Computed values

| crystal | case | functional | remark | result |
|---|---|---|---|---|
| gas-phase reaction Cu(acac)2 → Cu(acac)(CH3) + CH3C(O)CHCO | acac: acetylacetonate | ωB97M(2)//PBE0-D3(BJ) | the same calculation in ωB97M-V missed its lab check on main-group barriers; the saddle lies below the separated products; a bond opens before this saddle, over an unknown barrier | activation enthalpy at 298 K (one step) 217.1 kJ/mol |
| reaction of SiH<sub>2</sub>I<sub>2</sub> with CH<sub>3</sub>OH to form SiHI<sub>2</sub>OCH<sub>3</sub> and H<sub>2</sub> in the gas phase | - | PW6B95-D3(BJ)//ωB97X-D3(BJ) | the same calculation in ωB97M-V missed its lab check on activation energies | activation enthalpy at 298 K (from separated reactants, singlet path) 111.7 kJ/mol |
| gas-phase reaction Al(N(CH3)2)2(dmap) → AlH(N(CH3)2)(dmap) + CH3NCH2 | dmap: 1-dimethylamino-2-propoxide | optB88-vdW//PBE0-D3(BJ) | the same calculation in ωB97M-V missed its lab check on main-group barriers | activation enthalpy at 298 K (one step) 191.3 kJ/mol |
| gas-phase reaction GaMe2(NHMe) → GaHMe2 + HN=CH2 | - | CCSD(T)//PBE0-D3(BJ) | not checked against measurements | activation enthalpy at 298 K (one step) 164.4 kJ/mol |
| gas-phase reaction Si3H8 → Si2H6 + SiH2 | - | r2SCAN+rVV10//ωB97M-V | the same calculation in ωB97M-V missed its lab check on main-group barriers; the saddle lies below the separated products | activation enthalpy at 298 K (one step) 163.9 kJ/mol |
| gas-phase reaction Al(CH3)3 + Si(OH)2(OSiH3)2 → Al(OSi(OH)(OSiH3)2)(CH3)2 + CH4 | second reactant: a molecular model of a geminal silanol; surface modeled: silica | r2SCAN-D4//ωB97X-D3(BJ) | not checked against measurements | activation enthalpy at 298 K (from separated reactants, singlet path) -43.9 kJ/mol |
| gas-phase reaction AlBr3 + H2O → AlBr2(OH) + HBr | - | CCSD(T)//PBE0-D3(BJ) | not checked against measurements; the saddle lies below the separated products; the reactants first form a complex; the barrier from the reactants' complex may be much higher | activation enthalpy at 298 K (one step, from separated reactants) -11.5 kJ/mol |
| gas-phase reaction SeH(NH2) → Se + NH3 | - | CCSD(T)//PBE0-D3(BJ) | not checked against measurements; the products need a change of spin | activation enthalpy at 298 K (one step) 153.8 kJ/mol |
| the gas-phase reaction Hf(NMe2)3(StBu) → Hf(NMe2)3(SH) + Me2C=CH2 | - | ωB97M(2)//PBE0-D3(BJ) | not checked against measurements | activation enthalpy at 298 K (one step) 228.8 kJ/mol |
| the gas-phase reaction HfCl3(NiPr2) → HfHCl3 + iPrN=CMe2 | - | PBE0-D3(BJ) | not checked against measurements; the saddle lies below the separated products | activation enthalpy at 298 K (one step) 169.7 kJ/mol; activation entropy at 298 K and 1 bar (one step) -4 J/(mol K) |
| gas-phase reaction AlHMe2 + HF → AlMe2F + H2 | - | ωB97M(2)//ωB97M-V | not checked against measurements; the reactants first form a complex; the barrier from the reactants' complex may be much higher | activation enthalpy at 298 K (one step, from separated reactants) -35.5 kJ/mol |
| gas-phase reaction SiEt4 + NH3 → SiEt3(NH2) + C2H6 | - | CCSD(T)//PBE0-D3(BJ) | not checked against measurements; the barrier from the reactants' complex may be much higher | activation enthalpy at 298 K (one step, from separated reactants) 227.5 kJ/mol |
| gas-phase reaction SnMe(NMe2)3 + HF → SnMeF(NMe2)2 + HNMe2 | - | CCSD(T)//PBE0-D3(BJ) | not checked against measurements; the reactants first form a complex; the barrier from the reactants' complex may be much higher | activation enthalpy at 298 K (one step, from separated reactants) -52.4 kJ/mol |
| gas-phase reaction ZrCl3(NHiPr) → ZrHCl3 + HN=CMe2 | - | PBE0-D3(BJ) | not checked against measurements; the saddle lies below the separated products | activation enthalpy at 298 K (one step) 149.8 kJ/mol; activation entropy at 298 K and 1 bar (one step) -8 J/(mol K) |
| gas-phase reaction Si(CH3)3(OCH3) + SiF(OH)(OSiH3)2 → Si(CH3)3(OSiF(OSiH3)2) + CH3OH | second reactant: a molecular model of a silanol beside a fluoride; surface modeled: silica | PBE0-D3(BJ)//ωB97X-D3(BJ) | not checked against measurements | activation enthalpy at 298 K (from separated reactants, singlet path) 84.4 kJ/mol |
| gas-phase reaction Ir(EtCp)(C2H4)2 + NH3 → Ir(NH2)(C2H4)2 + EtCpH | - | CCSD(T)//PBE0-D3(BJ) | not checked against measurements; the saddle lies below the separated products; the barrier from the reactants' complex may be much higher | activation enthalpy at 298 K (one step, from separated reactants) 163.1 kJ/mol |
| gas-phase oxidative-addition pathway from PtCl2(CO) + H2O to PtH(OH)Cl2(CO) | - | ωB97M-V//ωB97X-D3(BJ) | this method missed its lab check on activation energies | activation enthalpy at 298 K (from separated reactants, singlet path) 86.5 kJ/mol |
| the gas-phase oxidative addition Rh(Me-amd)(CO) + NH3 → RhH(Me-amd)(NH2)(CO) | Me-amd: N,N'-dimethylacetamidinate | r2SCAN-D4//ωB97X-D3(BJ) | the same calculation in ωB97M-V missed its lab check on activation energies | activation enthalpy at 298 K (from separated reactants, singlet path) -25.9 kJ/mol |
| gas-phase reaction SiCl3N(CH3)2 → CH3NCH2 + SiHCl3 | - | CCSD(T)//PBE0-D3(BJ) | the same calculation in ωB97M-V missed its lab check on main-group barriers | activation enthalpy at 298 K (one step) 322.8 kJ/mol |
| the gas-phase reaction GeMe3(OiPr) → GeHMe3 + Me2CO | - | CCSD(T)//PBE0-D3(BJ) | not checked against measurements | activation enthalpy at 298 K (one step) 254.1 kJ/mol |
| gas-phase oxidative-addition pathway from Mo(CO)5 + CH4 to MoH(CH3)(CO)5 | - | PBE0-D3(BJ)//ωB97X-D3(BJ) | the same calculation in ωB97M-V missed its lab check on activation energies | activation enthalpy at 298 K (from separated reactants, singlet path) 106.2 kJ/mol |
| gas-phase reaction InH2(iPr) → InH + C3H8 | - | r2SCAN-D4//ωB97M-V | not checked against measurements; a structure keeps a stray imaginary mode; a lower saddle may have been missed | activation enthalpy at 298 K (one step) 199.1 kJ/mol |
| gas-phase reaction RuCp(dmpd) + H2 → Ru(dmpd)H + CpH | dmpd: 2,4-dimethylpentadienyl | CCSD(T)//PBE0-D3(BJ) | not checked against measurements; the saddle lies below the separated products; oxidative addition wasn't searched | activation enthalpy at 298 K (one step, from separated reactants) 188.9 kJ/mol |
| Ru(CO)<sub>3</sub> + NH<sub>3</sub> → RuH(NH<sub>2</sub>)(CO)<sub>3</sub> (gas phase, oxidative addition) | - | r2SCAN-D4//ωB97X-D3(BJ) | the same calculation in ωB97M-V missed its lab check on activation energies | activation enthalpy at 298 K (from separated reactants, singlet path) -45.4 kJ/mol |
| ligand-exchange pathway from Ni(CH<sub>2</sub>CHCH<sub>2</sub>)<sub>2</sub> + Zn(C<sub>2</sub>H<sub>5</sub>)<sub>2</sub> to Ni(CH<sub>2</sub>CHCH<sub>2</sub>)(C<sub>2</sub>H<sub>5</sub>) + Zn(CH<sub>2</sub>CHCH<sub>2</sub>)(C<sub>2</sub>H<sub>5</sub>) in the gas phase | - | PBE0-D3(BJ)//ωB97X-D3(BJ) | not checked against measurements; the saddle lies below the separated products | activation enthalpy at 298 K (from separated reactants, singlet path) 9.0 kJ/mol |
| gas-phase reaction Al(CH3)3 → Al(CH2)(CH3) + CH4 | - | r2SCAN-D4//PBE0-D3(BJ) | the same calculation in ωB97M-V missed its lab check on main-group barriers | activation enthalpy at 298 K (one step) 299.4 kJ/mol |
| the gas-phase reaction Al(CH3CH(CH3)O)I2 → Al(CH3)I2 + CH3CHO | - | rev-vdW-DF2//PBE0-D3(BJ) | the same calculation in ωB97M-V missed its lab check on main-group barriers; the saddle lies below the separated products | activation enthalpy at 298 K (one step) 133.6 kJ/mol |
| the gas-phase reaction WCl4 + SiH4 → WHCl3 + SiH3Cl | - | PBE0-D3(BJ) | not checked against measurements; oxidative addition wasn't searched | activation enthalpy at 298 K (one step, from separated reactants) 64.2 kJ/mol; activation entropy at 298 K and 1 bar (one step, from separated reactants) -135 J/(mol K) |
| ligand-exchange pathway from Ga(CH<sub>3</sub>)<sub>3</sub> + SiH<sub>2</sub>Cl<sub>2</sub> to Ga(CH<sub>3</sub>)<sub>2</sub>Cl + SiH<sub>2</sub>ClCH<sub>3</sub> in the gas phase | - | PBE0-D3(BJ)//ωB97X-D3(BJ) | not checked against measurements | activation enthalpy at 298 K (from separated reactants, singlet path) 81.6 kJ/mol |
| gas-phase addition MoO2(acac)2 + H2O → MoO(acac)2(OH)2 | acac: acetylacetonate | PW6B95-D3(BJ)//ωB97X-D3(BJ) | not checked against measurements | activation enthalpy at 298 K (from separated reactants, singlet path) 112.3 kJ/mol |
| gas-phase reaction Si(NHiPr)(NMe2)3 → Si(NH2)(NMe2)3 + propene | - | CCSD(T)//PBE0-D3(BJ) | not checked against measurements | activation enthalpy at 298 K (one step) 292.6 kJ/mol |
| gas-phase reaction GeH4 + NH3 → GeH3(NH2) + H2 | - | ωB97M-V//PBE0-D3(BJ) | not checked against measurements; the barrier from the reactants' complex may be much higher | activation enthalpy at 298 K (one step, from separated reactants) 212.7 kJ/mol; Gibbs energy of activation at 298 K and 1 bar (one step, from separated reactants) 250 kJ/mol; Gibbs energy of activation at 500 K and 1 bar (one step, from separated reactants) 275 kJ/mol; Gibbs energy of activation at 700 K and 1 bar (one step, from separated reactants) 300 kJ/mol |